HISS run on an O vacancy in amorphous In2O3 (in cells of 150 atoms) (remark: a learned potential made the glass; not checked against measurements) finished: standard deviation among sites of the lowest single-hop migration barrier of the vacancy, charge state +2 = 0.40 eV
DD-PBE0 run on interstitial O in amorphous In-Ga-Zn-O with an In:Ga:Zn atomic ratio of 3:2:1 (remark: a learned potential made the glass; not checked against measurements; it may sooner change its charge at some sites; a lower hop is often missed) finished: standard deviation over sites of the lowest single-hop barrier (charge -2, the spare oxide ion moves on) = 0.22 eV
r2SCAN run on interstitial H in amorphous In-Al-Zn oxide (In:Al:Zn = 3:1:2) (remark: a learned potential made the glass; not checked against measurements) finished: σ(E_m,min) over sites, proton hop to another O, q = +1 = 0.33 eV
HISS run on O vacancy holding one H in amorphous In-Nb oxide (In:Nb = 5:1) (remark: a learned potential made the glass; not checked against measurements) finished: σ_sites of the minimum single-hop barrier for H moving from a metal to a hydroxyl, q = +1 = 0.82 eV, std. dev. of the lowest single-hop energy barrier over sites, H migration among metal sites, charge state +1 = 0.64 eV
HSE06 run on oxygen vacancy (V_O) in amorphous indium tin oxide with In:Sn = 1:1 (remark: a learned potential made the glass; not checked against measurements) finished: standard deviation among sites of the lowest single-hop migration barrier of the vacancy, charge state +2 = 0.26 eV
HISS run on interstitial F in amorphous In-Ga-Zn-O with an In:Ga:Zn atomic ratio of 1:3:2 (remark: a learned potential made the glass; not checked against measurements; a lower hop is often missed; one hop doesn't show how mobile it is) finished: standard deviation over sites of the lowest single-hop barrier for F migration, charge -1 = 0.39 eV
HSE06 (relaxed in HSE06) run on oxygen interstitial (O_i) in amorphous Ga-Zn oxide with Ga:Zn = 2:1 (remark: a learned potential made the glass; not checked against measurements; a lower hop is often missed) finished: standard deviation over sites of the lowest single-hop barrier (charge -2, the spare oxide ion moves on) = 0.39 eV
HSE06 run on interstitial O in amorphous In-Ga-Zn oxide (In:Ga:Zn = 1:4:1) (remark: a learned potential made the glass; not checked against measurements; it may sooner change its charge at some sites; a lower hop is often missed) finished: standard deviation over sites of the lowest single-hop barrier (charge -2, the spare oxide ion moves on) = 0.33 eV